DFT results

Within LAK on r²SCAN geometries, a Zn atom (bonded to 4 O; 3.65 Å from the defect) at interstitial H (charge +1; as a hydroxyl; nearest metals Zn at 2.3 Å, In at 2.5 Å, In at 2.5 Å, In at 2.7 Å and In at 2.8 Å) in amorphous indium zinc oxide with an atomic In:Zn ratio of 1:3 (remark: such values missed their lab check; a learned potential made the glass) is found to have a ⁶⁷Zn NQCC (C_Q) of -6.2 MHz.
Within HSE06 on r²SCAN geometries, a Zn atom (bonded to 4 O; 3.19 Å from the defect) at interstitial H (charge +1; as a hydroxyl; nearest metals Zn at 2.4 Å, Zn at 2.5 Å, Zn at 2.5 Å, Zn at 2.6 Å and Zn at 2.8 Å) in amorphous Ga-Zn oxide (Ga:Zn = 1:5) (remark: such values missed their lab check; a learned potential made the glass; includes a lasting rearrangement of the glass) is found to have a ⁶⁷Zn NQCC (C_Q) of 22.9 MHz.
Within r2SCAN, a Zn atom (bonded to 4 O; 3.05 Å from the defect) at an O vacancy holding one H (charge -1; as H on metal; the missing O was bonded to 1 In and 3 Zn; nearest metals Zn at 1.8 Å, Zn at 2.0 Å, Zn at 2.2 Å, In at 2.7 Å and Zn at 3.0 Å) in amorphous indium zinc oxide with an atomic In:Zn ratio of 1:5 (remark: such values missed their lab check; a learned potential made the glass; it may ionize in a larger cell; metals trap two of the electrons, and in HSE06 such forms are almost never as stable as charge +1; includes a lasting rearrangement of the glass) is found to have a ⁶⁷Zn NQCC (C_Q) of 28.2 MHz and a quadrupolar asymmetry of 0.79.
Within r2SCAN, a Zn atom (with a share of the trapped electrons; neighbours O at 1.96, 2.00 and 2.17 Å; nearest metal Ga at 2.47 Å; 1.97 Å from the defect) at an O vacancy (charge 0; the missing O was bonded to 1 Ga and 3 Zn; nearest metals Ga at 1.4 Å, Zn at 2.0 Å, Zn at 2.4 Å, Zn at 2.5 Å and Ga at 3.4 Å) in amorphous Ga-Zn oxide (Ga:Zn = 1:2) (remark: such values missed their lab check; a learned potential made the glass; includes a lasting rearrangement of the glass) is found to have a ⁶⁷Zn NQCC (C_Q) of 20.8 MHz and a quadrupolar asymmetry of 0.53.
A Zn atom (bonded to 4 O; 3.13 Å from the defect) at interstitial H (charge -1; as a hydroxyl; nearest metals Ga at 2.4 Å, Ga at 2.6 Å, Ga at 2.9 Å, Zn at 3.0 Å and Ga at 3.1 Å) in amorphous gallium zinc oxide with an atomic Ga:Zn ratio of 2:1 was studied in HSE06 on r²SCAN geometries (remark: such values missed their lab check; a learned potential made the glass; metals trap two of the electrons), where its ⁶⁷Zn NQCC (C_Q) equals 35.8 MHz.
Within r2SCAN, a Zn atom (bonded to 4 O; 2.81 Å from the defect) at an O vacancy holding two H (charge 0; as two H on metals; the missing O was bonded to 3 Ga; nearest metals Ga at 1.7 Å, Ga at 1.9 Å, Ga at 2.1 Å, Zn at 2.9 Å and Ga at 3.0 Å) in amorphous gallium zinc oxide with an atomic Ga:Zn ratio of 5:1 (remark: such values missed their lab check; a learned potential made the glass) is found to have a ⁶⁷Zn NQCC (C_Q) of -17.7 MHz and a quadrupolar asymmetry of 0.70.
Within HSE06 on r²SCAN geometries, a Zn atom (bonded to 3 O and 1 H; to 4 O without the defect; 1.51 Å from the defect) at an O vacancy holding one H (charge -1; as H on metal; the missing O was bonded to 2 In and 2 Zn; nearest metals Zn at 1.5 Å, In at 1.7 Å, Zn at 2.1 Å, In at 2.5 Å and In at 3.5 Å) in amorphous mixed oxide of indium, gallium and zinc in the atomic proportions 2:1:3 (remark: such values missed their lab check; a learned potential made the glass; it may ionize in a larger cell; metals trap two of the electrons, and in HSE06 such forms are almost never as stable as charge +1) is found to have a ⁶⁷Zn NQCC (C_Q) of 25.8 MHz.
Within HSE06 on r²SCAN geometries, a Zn atom (bonded to 5 O; 3.99 Å from the defect) at an O vacancy (charge 0; the missing O was bonded to 3 Ga and 1 Zn; nearest metals Ga at 1.4 Å, Ga at 1.8 Å, Ga at 2.4 Å, Zn at 2.5 Å and Ga at 3.7 Å) in amorphous mixed oxide of indium, gallium and zinc in the atomic proportions 1:4:1 (remark: such values missed their lab check; a learned potential made the glass) is found to have a ⁶⁷Zn NQCC (C_Q) of 16.2 MHz.